Simulation summary

Within a mean-field microkinetic model on RPBE//rev-vdW-DF2 (worse than guessing on published processes), thermal atomic layer deposition of Mo on Mo(111) from Mo(C6H6)2 and NH3, with Mo(C6H6)2 dosed first (doses: 10 Pa for 2 s then 100 Pa for 10 s, with 5 s purges) (remark: this model missed its lab check; the model has no sink for the precursor's carbon, so any that stays limits growth; saturation is unsure, as dense layers rebuild the surface; no growth of Mo; that may be false, as this functional puts deposition too far uphill) is found to have a net GPC (Mo, 100 °C) of 0.00 atoms/nm², a net GPC (Mo, 200 °C) of 0.00 atoms/nm², a net GPC (Mo, 300 °C) of 0.00 atoms/nm² and a net GPC (Mo, 400 °C) of 0.00 atoms/nm². Within a mean-field microkinetic model on optB88-vdW//rev-vdW-DF2 (worse than guessing on published processes), thermal ALD of MoSi2 on Mo/Si-terminated tetragonal MoSi2(110) from MoH2Cp2, then Si2Cl6, then H2 (doses: 10 Pa for 2 s then 100 Pa for 10 s then 100 Pa for 10 s, with 5 s purges) (remark: this model missed its lab check; the precursor already loosens a ligand as it lands; the model has no sink for the precursor's carbon, so any that stays limits growth; some by-products' volatility is assumed; no growth of MoSi2, with solid C favoured; that may be false, as this functional puts deposition too far uphill) is found to have a net GPC (Mo, 400 °C) of 0.00 atoms/nm² and a net GPC (Si, 400 °C) of 0.00 atoms/nm². thermal atomic layer deposition of Mo5Si3 from MoO2Br2 followed by SiH3N(CH3)2 on the Si-terminated Mo5Si3(110) surface (doses: 10 Pa for 2 s then 100 Pa for 10 s, with 5 s purges) was studied in a mean-field microkinetic model on optB88-vdW//rev-vdW-DF2 (worse than guessing on published processes) (remark: this model missed its lab check; some by-products' volatility is assumed; saturation is unsure, as dense layers rebuild the surface; no growth of Mo5Si3, with solid SiO2 favoured; that may be false, as this functional puts deposition too far uphill), where its net GPC (Mo, 100 °C) equals 0.00 atoms/nm², its net GPC (Si, 100 °C) equals 0.00 atoms/nm², its net GPC (Mo, 300 °C) equals 0.00 atoms/nm² and its net GPC (Si, 300 °C) equals 0.00 atoms/nm².